DFT results

Q: What does r²SCAN+D4 give for KBa in Pm-3m (remark: doubtful: it includes the strain energy of another functional's geometry)?
A: The alloy formation energy referenced to the Im-3m phases of potassium and barium is 157.6 meV atom⁻¹.